Computed values

Calculations on ScPtSn (P-62c) with r2SCAN+rVV10 yield a net magnetic moment of 0.00 μB/atom.